Computed values

When CeRuPb (P4/nmm) is calculated with DFT-HSE06, the theoretical band gap is 0.00 eV. We ran DFT-HSE06 on RbAu2Br5Cl2 (C2/c) and found that its theoretical band gap is 1.56 eV.